Simulation summary

| crystal | symmetry | case | functional | remark | result |
|---|---|---|---|---|---|
| Cl₃RbZn | P6₃/mmc, hexagonal | - | GGA-PBEsol | doubtful | direction-averaged hole mass mh (harmonic mean) 1.187 m_0 |
| ordered AlSe₀.₅S₀.₅ | - | free-standing 2D crystal | GGA-PBE | doubtful | direction-averaged hole mass mh (harmonic mean) 3.321 m_0 |
| ilmenite-type LiTaO3 | R-3 | - | GGA-PBEsol | - | direction-averaged hole mass mh (harmonic mean) 1.710 m_0; largest normal-mode wavenumber at the simulation cell's Brillouin-zone center 776.5 cm^-1 |
| monoclinic GeP | - | free-standing 2D crystal, 2 ML | rev-vdW-DF2 | - | direction-averaged hole mass mh (harmonic mean) 0.556 m_0 |
| Ga2AlAsSb2 | Imm2 | - | LAK | - | direction-averaged hole mass mh (harmonic mean) 0.140 m_0 |
| CaMg₂O₁₂S₃ | P6₃/m, hexagonal | - | DFT-LDA | doubtful | direction-averaged hole mass mh (harmonic mean) 4.342 m_0 |
| GeSeSnTe | Pm, monoclinic | - | DFT-LDA | doubtful: the gap is so narrow that the bands may be inverted | direction-averaged hole mass mh (harmonic mean) 0.224 m_0 |
| CdMgZn2Te4 | Pm | - | DFT-LDA | - | direction-averaged hole mass mh (harmonic mean) 0.241 m_0; enthalpy of mixing ΔH_mix from the Pm end members CdZn₃Te₄ and CdMg₃Te₄ 15.56 meV/atom |